{"formula": "triclinic Zr2Te3F2", "sg": "P-1, no. 2", "xc": "r2SCAN+rVV10", "net magnetization [Bohr magnetons per atom]": 0.00}
{"formula": "trigonal PdGeTeO6", "sg": "P312, no. 149", "xc": "r²SCAN", "G [GPa]": 73, "Young's modulus [GPa]": 190}
{"formula": "TiP3N6", "sg": "C2/c", "xc": "a learned potential, on a structure that the potential relaxed and DFT didn't", "equilibrium volume V0 from ML force field relaxation only (no DFT relaxation) [Å^3/atom]": 10.41, "ΔEf with both energy and relaxation from an ML potential instead of DFT [eV/atom]": -0.539, "ΔE_MLIP vs. competing phases (MLIP-relaxed, not DFT-relaxed) [meV/atom]": 78}
{"formula": "tetragonal Mo4VTiZr2N3", "sg": "P4/mmm, no. 123", "xc": "r²SCAN", "bulk elastic modulus [GPa]": 257}
{"formula": "TiMo6N2S6", "sg": "R-3", "xc": "r²SCAN", "net magnetization [Bohr magnetons per atom]": 0.00}
{"formula": "Fe2Co2B", "sg": "P21/m", "xc": "r²SCAN", "mass density [g/cc]": 7.97, "energy above the lowest-energy combination of other phases [meV/atom]": 30, "atomization energy per atom [eV/atom]": 5.21, "DOS at the Fermi level [per eV per atom]": 0.36}
{"formula": "rhombohedral caesium germanium bromide", "sg": "R3m, no. 160", "case": "(0001) surface", "xc": "r2SCAN+rVV10", "surface energy [J/m2]": 0.21}
{"formula": "trigonal ordered BiTe0.5Se2.5", "sg": "P-3, no. 147", "xc": "r2SCAN+rVV10", "enthalpy of formation [eV/atom]": -0.27}
{"formula": "orthorhombic Sn3Co2Fe", "sg": "Cmmm, no. 65", "xc": "r²SCAN", "cell volume per atom [Å^3/atom]": 17.5}
{"formula": "YNiRuIrPdZn", "sg": "Cm", "xc": "r²SCAN", "cell volume per atom [Å^3/atom]": 15.3}
{"formula": "monoclinic SnIn2Ti", "sg": "P2/m, no. 10", "xc": "r²SCAN", "mass density [g/cc]": 7.31, "energy above the lowest-energy combination of other phases [meV/atom]": 15, "atomization energy per atom [eV/atom]": 3.38, "DOS at the Fermi level [per eV per atom]": 0.42}
{"formula": "B19 IrW", "xc": "r²SCAN", "net magnetization [Bohr magnetons per atom]": 0.00}
{"formula": "orthorhombic CoLiSi", "sg": "Pnma, no. 62", "xc": "HSE", "computed VBM–CBM gap [eV]": 0.00}
{"formula": "trigonal MoPtAg2Te6", "sg": "P-31m, no. 162", "xc": "r2SCAN+rVV10", "maximum magnetic moment on an individual atom [Bohr magnetons]": 1.71, "μ0M [T]": 0.00, "modulus of the electron spin polarization P(EF) [%]": 0.00, "energy gain of the FM state over the most stable alternative spin configuration [meV per magnetic atom]": -21}
{"formula": "monoclinic FeLu4SbO10", "sg": "Pm, no. 6", "xc": "r2SCAN+U", "spin-spiral stabilization energy relative to the most stable collinear configuration [meV per magnetic atom]": 2.2, "twist rate of the spin spiral [° per nm]": 222, "spin-spiral wavelength λ [angstrom]": 16, "deviation from collinearity of the nearest mutually rotated spins in the spin spiral [°]": 77}
{"formula": "orthorhombic BiSn2Al", "sg": "Pmn21, no. 31", "xc": "r2SCAN+rVV10", "mass density [g/cc]": 5.88, "energy above the lowest-energy combination of other phases [meV/atom]": 18, "atomization energy per atom [eV/atom]": 3.29, "DOS at the Fermi level [per eV per atom]": 0.01}
{"formula": "rhombohedral Zr3O2", "sg": "R3m, no. 160", "xc": "r²SCAN", "net magnetization [Bohr magnetons per atom]": 0.00}
{"formula": "orthorhombic AlNbTi4", "sg": "Cmmm, no. 65", "xc": "r²SCAN", "mass density [g/cc]": 5.08, "energy above the lowest-energy combination of other phases [meV/atom]": 43, "atomization energy per atom [eV/atom]": 4.95, "DOS at the Fermi level [per eV per atom]": 0.77}
{"formula": "triclinic WSe5", "sg": "P1, no. 1", "xc": "r2SCAN+rVV10", "cell volume per atom [Å^3/atom]": 24.1}
{"formula": "orthorhombic MnGeO4", "sg": "Pmn21, no. 31", "xc": "r2SCAN+U", "mass density [g/cc]": 5.71, "energy above the lowest-energy combination of other phases [meV/atom]": -1}
{"formula": "orthorhombic MoFeO3", "sg": "Pnma, no. 62", "xc": "r2SCAN+U", "mass density [g/cc]": 5.44, "energy above the lowest-energy combination of other phases [meV/atom]": 25}
{"formula": "tetragonal Ni2FeCr", "sg": "P4/mmm, no. 123", "xc": "r²SCAN", "maximum magnetic moment on an individual atom [Bohr magnetons]": 2.93, "μ0M [T]": 0.00, "modulus of the electron spin polarization P(EF) [%]": 0.00, "energy gain of the FM state over the most stable alternative spin configuration [meV per magnetic atom]": -96}
{"formula": "tetragonal AlIr5Sc2B2", "sg": "P4/mbm, no. 127", "case": "plane: (0 0 1), along: 1 0 0", "xc": "r²SCAN", "ideal strength τ_max for (001)[100] shear [GPa]": 20.8, "shear strain at maximum shear stress [%]": 25}
{"formula": "orthorhombic WZrO5", "sg": "Pbcm, no. 57", "xc": "r2SCAN+rVV10", "net magnetization [Bohr magnetons per atom]": 0.00}